DFT results

When Sc2GeTe4 (space group R-3m) is calculated with G0W0 with the Wannier-Mott model (from r2SCAN) (remark: estimated for the indirect exciton, with the direct one at 1.70 eV, and with the binding by the Wannier-Mott model), the calculated optical bandgap at the G0W0/BSE level is 1.34 eV.
When CdIn₂GeN₄ (space group I4̄2m, no. 121) is calculated with G0W0 with the Wannier-Mott model (from r2SCAN) (remark: with the binding by the Wannier-Mott model), the calculated optical bandgap at the G0W0/BSE level is 1.06 eV and the lowest direct excitonic transition energy from G₀W₀ and the Bethe–Salpeter equation is 1.06 eV.
When CdGeN2 (space group Pna21) is calculated with G0W0 with the Wannier-Mott model (from r2SCAN) (remark: with the binding by the Wannier-Mott model), the calculated optical bandgap at the G0W0/BSE level is 2.24 eV and the lowest direct excitonic transition energy from G₀W₀ and the Bethe–Salpeter equation is 2.28 eV.
We ran G0W0 with the Wannier-Mott model (from r2SCAN) on In₃GaO₆ (space group Ia3̄, no. 206) (remark: with the binding by the Wannier-Mott model) and found that its calculated optical bandgap at the G0W0/BSE level is 2.92 eV and its lowest direct excitonic transition energy from G₀W₀ and the Bethe–Salpeter equation is 3.00 eV.
We ran G0W0 with the Bethe-Salpeter equation (from r2SCAN) on B₂S₃ (space group P2₁/c, no. 14) (remark: estimated for the indirect exciton, with the direct one at 3.22 eV) and found that its calculated optical bandgap at the G0W0/BSE level is 2.76 eV. Measurements on B2S3 (phase not stated) find a band gap of 3.7 eV.
We ran G0W0 with the Wannier-Mott model (from r2SCAN) on CuPt-type InGaP₂ (remark: with the binding by the Wannier-Mott model) and found that its calculated optical bandgap at the G0W0/BSE level is 1.58 eV and its lowest direct excitonic transition energy from G₀W₀ and the Bethe–Salpeter equation is 1.58 eV. Experiment gives it a band gap of 1.85 eV (CuPt-ordered, 298 K, ordered alloy, smallest gap observed).
When CsAsOF4 (space group P21/c) is calculated with G0W0 with the Bethe-Salpeter equation (from r2SCAN), the calculated optical bandgap at the G0W0/BSE level is 6.28 eV, the lowest direct excitonic transition energy from G₀W₀ and the Bethe–Salpeter equation is 6.31 eV and the calculated E_b of the optical-gap exciton is 2.34 eV.
We ran G0W0 with the Wannier-Mott model (from r2SCAN) on MgHg3S4 (space group P-43m) (remark: with the binding by the Wannier-Mott model) and found that its calculated optical bandgap at the G0W0/BSE level is 1.42 eV and its lowest direct excitonic transition energy from G₀W₀ and the Bethe–Salpeter equation is 1.42 eV.